Simulation summary

Crystal & Symmetry & Case & Functional & Remark & Result & lab value \\
\hline
Ag2MgSiS4 & Pmn2_1, #31 & - & r2SCAN meta-GGA & - & volume 21.6 Å³ per atom & - \\
Sc2SnO & P63/mmc & - & r²SCAN+rVV10 & - & bulk modulus 116 GPa & - \\
Zn16SnSi7O40 & Cm & - & r2SCAN meta-GGA & - & formation energy -1.78 eV per atom & - \\
MnMoN2 (104) & Pbcm, #57 & - & r2SCAN meta-GGA & - & surface energy 2.28 J/m² & - \\
As16S17 & P2 & - & r²SCAN+rVV10 & - & density 3.34 g/cm³; energy above competing phases 23 meV/atom; cohesive energy 3.21 eV/atom & - \\
Sr3Ta2O8 & C2/c, #15 & - & r2SCAN meta-GGA & - & shear modulus 39 GPa; Young's modulus 103 GPa & - \\
hafnium tritelluride (HfTe3) & P2_1/m, #11 & - & rev-vdW-DF2 & - & net magnetic moment 0.00 μB per atom & - \\
K2ZnGe2O6 & C222_1, #20 & - & r2SCAN meta-GGA & no self-trapped carrier was found & electron self-trapping energy 0.00 eV & - \\
SrZrTe3 & Pnma, #62 & - & r²SCAN+rVV10 & - & formation energy -1.39 eV per atom & - \\
Ti4ZnN2 (130) & Cmcm, #63 & - & the study of adsorption in HSE06 (starting from r²SCAN's structures) & - & adsorption energy of Cl by HSE06 -2.588 eV & - \\
cobalt distannide (CoSn2) & I4/mcm, #140 & (110)-oriented surface & r2SCAN meta-GGA & - & work function 4.62 eV & - \\
Nb4CoSi & P4/mcc & (201) surface, no spin & DFT (PBEsol) & - & surface energy 2.82 J/m² & - \\
AgCd8In15Br32 & Cm, #8 & - & HSEsol & - & volume 31.9 Å³ per atom & - \\
ordered ScMg1.5Hg1.5 & P6_3/mcm, #193 & - & r2SCAN meta-GGA & - & mean energy of a set of vacancies 1.38 eV & - \\
LiBaCa2 & P4mm, #99 & - & r2SCAN meta-GGA & - & mean energy of a set of vacancies 0.69 eV & - \\
Co2AlSi2 & P-3m1, #164 & dilute solid solution of calcium & r2SCAN meta-GGA & - & heat of solution of Ca 3.00 eV; heat of solution of Ca at saturation 4.02 eV; change of volume by one atom of Ca 11.5 Å³ & - \\
Heusler LiNi2Ge (331) & - & spin polarisation off & r2SCAN meta-GGA & - & work function 3.78 eV & - \\
Mg4O3(OH)2 & P-3m1, #164 & - & r²SCAN+U, scaled to measurement & - & energy of Mn²⁺'s emission from r2SCAN+U 1.71 eV & - \\
La5AsS4 & C2/m, #12 & - & r²SCAN+rVV10 & - & formation energy -2.35 eV per atom & - \\
tetragonal lead titanate & P4mm, #99 & - & r²SCAN+rVV10 & - & bulk modulus 90 GPa & bulk modulus = 88 GPa (tetragonal perovskite, single crystal, Brillouin light scattering) \\
V64PtSi31C32 & P-6m2 & - & r2SCAN meta-GGA & - & formation energy -0.59 eV per atom & - \\
Sn5(AsO4)3F & P6_3/m, #176 & - & r2SCAN meta-GGA & - & volume 15.8 Å³ per atom & - \\
ZnGa2SnP4 (110) & I-42m, #121 & - & r2SCAN meta-GGA & - & surface energy 0.87 J/m² & - \\
Th2Rh2Hg & P4/mbm & - & r2SCAN meta-GGA & - & bulk modulus 121 GPa & - \\
BaSrZrNbO6 & F-43m & - & r2SCAN meta-GGA & - & volume 14.0 Å³ per atom & - \\
Ag3SbS4 & Pmn2_1, #31 & oxygen at an interstitial site (O_i) & the study of a defect (r²SCAN, against HSE06's band edges) & - & defect's formation energy in mid-gap, under the growth that favours it 1.80 eV; interstitial's formation energy in mid-gap, from its element -0.08 eV & - \\
Mg2GaSbN4 & Pc, #7 & - & HSE06 hybrid DFT & - & theoretical least direct gap 2.92 eV & - \\
RhSn & P2_13, #198 & - & r2SCAN meta-GGA & - & shear modulus 63 GPa; Young's modulus 166 GPa & - \\
As3Te4 & R-3m, #166 & - & DFT-LDA & - & bulk modulus 62 GPa & - \\
ScU4N5 & R-3m, #166 & - & r2SCAN meta-GGA & - & bulk modulus 188 GPa & - \\
CsCu3O2 & P-3m1, #164 & - & r²SCAN+rVV10 & - & bulk modulus 24 GPa & - \\
gallium nitride (GaN) & - & iron at an interstitial site (Fe_i) & the study of a defect (r²SCAN, against HSE06's band edges) & - & defect's formation energy in mid-gap, under the growth that favours it 4.94 eV; interstitial's formation energy in mid-gap, from its element 4.86 eV & - \\